Calculated properties

karelianite (vanadium sesquioxide) was studied in BEEF-vdW, where its density of states within about 0.4 eV of the Fermi level equals 0.718 states/eV per atom, its spin polarisation near the Fermi level equals 87.56 % and its largest spin moment on one atom equals 1.896 μB. In the lab, it shows an ordered moment of 1.2 μB (for V).